Computed values

TaHf₄N₄ (I4/m, tetragonal), (100) surface plane, 14.0 Å film
functional: PBEsol
near-Fermi-level density of states (DOS, window half-width ≈ 0.2 eV): 0.375 states/eV per atom